Computed values

At the r2SCAN level, SnNb$_2$Ta (Ama2) shows an average volume per atom of 18.6 Å³ per atom.

At the linear response in r2SCAN level, ZrScN$_2$ (P4/mmm) shows a λ$_{ep}$ of 0.54.